Simulation summary

We ran DFT-LDA on U$_2$SOTe$_2$ in P$\bar{4}$m2 (periodic 1/1 multilayer) and found that its density of states within about 0.4 eV of the Fermi level is 1.952 states/eV per atom, its spin polarisation near the Fermi level is 88.36 % and its largest spin moment on one atom is 1.813 μB.